## Zn5Ga2O8 (R3m)
r2SCAN meta-GGA results
D<sub>calc</sub>: 5.85 g/cm³
crystal binding energy relative to isolated atoms: 4.14 eV per atom

## Hf<sub>5</sub>U<sub>4</sub>P<sub>10</sub> (C2/m, #12)
r2SCAN meta-GGA results
D<sub>calc</sub>: 9.09 g/cm³
energy relative to competing phases: 34 meV/atom
crystal binding energy relative to isolated atoms: 5.94 eV per atom
electronic density of states at the Fermi level N(E<sub>F</sub>): 0.41 per eV per atom

## YB<sub>3</sub>O<sub>6</sub> (C2/c, #15)
r2SCAN+rVV10 results
D<sub>calc</sub>: 3.81 g/cm³
energy relative to competing phases: 6 meV/atom
crystal binding energy relative to isolated atoms: 7.05 eV per atom

## HfNbC2 (R-3m)
r2SCAN meta-GGA results
D<sub>calc</sub>: 10.38 g/cm³
energy relative to competing phases: -6 meV/atom
crystal binding energy relative to isolated atoms: 7.89 eV per atom
electronic density of states at the Fermi level N(E<sub>F</sub>): 0.31 per eV per atom

## S4O11 (P21)
r2SCAN meta-GGA results
D<sub>calc</sub>: 2.18 g/cm³
energy relative to competing phases: 8 meV/atom
crystal binding energy relative to isolated atoms: 3.96 eV per atom

## chalcopyrite-type LiPN<sub>2</sub>
r2SCAN meta-GGA results
D<sub>calc</sub>: 2.95 g/cm³
energy relative to competing phases: -213 meV/atom
crystal binding energy relative to isolated atoms: 4.59 eV per atom

## Zr<sub>5</sub>ThC<sub>5</sub>N (P2<sub>1</sub>/m, #11)
r2SCAN meta-GGA results
D<sub>calc</sub>: 7.59 g/cm³
crystal binding energy relative to isolated atoms: 7.49 eV per atom
electronic density of states at the Fermi level N(E<sub>F</sub>): 0.137 per eV per atom

## NbAgRbCsS<sub>4</sub> (C2/c, #15)
r2SCAN+rVV10 results
D<sub>calc</sub>: 3.75 g/cm³
energy relative to competing phases: 0 meV/atom
crystal binding energy relative to isolated atoms: 4.18 eV per atom

## Al<sub>2</sub>PtLi (Fm-3m, #225)
r2SCAN meta-GGA results
D<sub>calc</sub>: 7.69 g/cm³
energy relative to competing phases: -23 meV/atom
crystal binding energy relative to isolated atoms: 4.50 eV per atom
electronic density of states at the Fermi level N(E<sub>F</sub>): 0.23 per eV per atom

## TcBa<sub>4</sub>O<sub>6</sub> (R-3c, #167)
r2SCAN meta-GGA results
D<sub>calc</sub>: 6.37 g/cm³
energy relative to competing phases: 27 meV/atom
crystal binding energy relative to isolated atoms: 5.47 eV per atom

## AuPd<sub>3</sub>S<sub>4</sub> (Pmmm, #47)
r2SCAN meta-GGA results
D<sub>calc</sub>: 6.83 g/cm³
energy relative to competing phases: 28 meV/atom
crystal binding energy relative to isolated atoms: 3.80 eV per atom
electronic density of states at the Fermi level N(E<sub>F</sub>): 0.28 per eV per atom

## inverse Heusler CoMn<sub>2</sub>Si
r2SCAN meta-GGA results
D<sub>calc</sub>: 7.30 g/cm³
energy relative to competing phases: 71 meV/atom
crystal binding energy relative to isolated atoms: 4.28 eV per atom
electronic density of states at the Fermi level N(E<sub>F</sub>): 0.46 per eV per atom

## GaMgYO<sub>4</sub> (Pnma, #62)
r2SCAN meta-GGA results
D<sub>calc</sub>: 5.54 g/cm³
energy relative to competing phases: 79 meV/atom
crystal binding energy relative to isolated atoms: 5.78 eV per atom

## AlRhO2 (R-3m)
r2SCAN meta-GGA results
D<sub>calc</sub>: 6.69 g/cm³
energy relative to competing phases: 93 meV/atom
crystal binding energy relative to isolated atoms: 5.84 eV per atom
electronic density of states at the Fermi level N(E<sub>F</sub>): 0.48 per eV per atom

## NbB<sub>3</sub>O<sub>7</sub> (Cm, #8)
r2SCAN meta-GGA results
D<sub>calc</sub>: 3.88 g/cm³
crystal binding energy relative to isolated atoms: 6.63 eV per atom

## Al<sub>5</sub>PdF<sub>18</sub> (P-1, #2)
r2SCAN meta-GGA results
D<sub>calc</sub>: 3.69 g/cm³
energy relative to competing phases: 30 meV/atom
crystal binding energy relative to isolated atoms: 5.02 eV per atom

## Ir<sub>7</sub>As<sub>5</sub>Te<sub>2</sub>Se<sub>9</sub> (P1, #1)
r2SCAN+rVV10 results
D<sub>calc</sub>: 10.21 g/cm³
energy relative to competing phases: 37 meV/atom
crystal binding energy relative to isolated atoms: 4.74 eV per atom

## SnTe (R3m, #160)
r2SCAN+rVV10 results
D<sub>calc</sub>: 6.40 g/cm³
energy relative to competing phases: -40 meV/atom
crystal binding energy relative to isolated atoms: 3.27 eV per atom
lab value: SnTe (Fm-3m): density 6.5 g/cm³, cohesive energy 568 kJ/mol (heats of formation)

## Sc6Ti10C15 (Im-3m)
r2SCAN meta-GGA results
D<sub>calc</sub>: 4.39 g/cm³
energy relative to competing phases: 95 meV/atom
crystal binding energy relative to isolated atoms: 6.73 eV per atom
electronic density of states at the Fermi level N(E<sub>F</sub>): 0.32 per eV per atom

## CoFe<sub>4</sub>Sb<sub>4</sub> (I4/m, #87)
r2SCAN meta-GGA results
D<sub>calc</sub>: 7.53 g/cm³
energy relative to competing phases: 141 meV/atom
crystal binding energy relative to isolated atoms: 3.65 eV per atom
electronic density of states at the Fermi level N(E<sub>F</sub>): 0.48 per eV per atom

## TiLi<sub>5</sub>N<sub>3</sub> (Pmm2, #25), no spin
r2SCAN meta-GGA results
D<sub>calc</sub>: 2.37 g/cm³
crystal binding energy relative to isolated atoms: 3.88 eV per atom
lab value: TiLi5N3 (cubic, Ia-3): density 2.42 g/cm³ (X-ray)

## BiAgO<sub>2</sub> (R-3m, #166)
r2SCAN+rVV10 results
D<sub>calc</sub>: 7.99 g/cm³
energy relative to competing phases: 122 meV/atom
crystal binding energy relative to isolated atoms: 3.64 eV per atom

## Co<sub>3</sub>ScB<sub>2</sub> (P6/mmm, #191), no spin
r2SCAN meta-GGA results
D<sub>calc</sub>: 6.72 g/cm³
crystal binding energy relative to isolated atoms: 5.55 eV per atom
electronic density of states at the Fermi level N(E<sub>F</sub>): 0.513 per eV per atom

## LiY(CN2)2 (Pbcn)
r2SCAN+rVV10 results
D<sub>calc</sub>: 2.86 g/cm³
energy relative to competing phases: 20 meV/atom
crystal binding energy relative to isolated atoms: 5.97 eV per atom

## NbSi (Cmcm, #63)
r2SCAN meta-GGA results
D<sub>calc</sub>: 6.55 g/cm³
energy relative to competing phases: 40 meV/atom
crystal binding energy relative to isolated atoms: 6.15 eV per atom
electronic density of states at the Fermi level N(E<sub>F</sub>): 0.51 per eV per atom

## CuVO3 (C2/c)
r2SCAN+U results
D<sub>calc</sub>: 4.12 g/cm³
energy relative to competing phases: 21 meV/atom

## W<sub>2</sub>NiLa<sub>6</sub>O<sub>13</sub>Cl<sub>5</sub> (P-1, #2)
r2SCAN+rVV10 results
D<sub>calc</sub>: 6.63 g/cm³
energy relative to competing phases: 71 meV/atom
crystal binding energy relative to isolated atoms: 6.46 eV per atom

## RhAgCdSi (F-43m)
r2SCAN meta-GGA results
D<sub>calc</sub>: 9.26 g/cm³
energy relative to competing phases: 493 meV/atom
crystal binding energy relative to isolated atoms: 3.48 eV per atom
electronic density of states at the Fermi level N(E<sub>F</sub>): 0.51 per eV per atom

## Cd2Nb2O7 (I-42d)
r2SCAN meta-GGA results
D<sub>calc</sub>: 6.18 g/cm³
energy relative to competing phases: 12 meV/atom
crystal binding energy relative to isolated atoms: 5.52 eV per atom
lab value: Cd2Nb2O7 (cubic, Fd-3m): density 6.28 g/cm³ (298 K)

## Fe<sub>2</sub>BaSe<sub>3</sub> (Pm, #6)
r2SCAN+rVV10 results
D<sub>calc</sub>: 5.45 g/cm³
energy relative to competing phases: -28 meV/atom
crystal binding energy relative to isolated atoms: 4.45 eV per atom

## HfGeO<sub>4</sub> (I4<sub>1</sub>/a, #88)
r2SCAN meta-GGA results
D<sub>calc</sub>: 8.45 g/cm³
energy relative to competing phases: -14 meV/atom
crystal binding energy relative to isolated atoms: 6.42 eV per atom

## KTaMo2Se6 (P-62m)
r2SCAN+rVV10 results
D<sub>calc</sub>: 5.86 g/cm³
energy relative to competing phases: -27 meV/atom
crystal binding energy relative to isolated atoms: 4.71 eV per atom